With PBEsol, we obtain for CsCl-type RhZn a bulk modulus B_0 of 200 GPa.